Computed values

We ran GGA-PBEsol on the hexagonal AuZn5 (10-10) surface (space group No. 189) (8.2-Å-thick slab) and found that its work function is 4.03 eV.
When tetragonal CaNi8 (space group No. 139) is calculated with HSE03, the largest spin moment on one atom is 0.810 μB.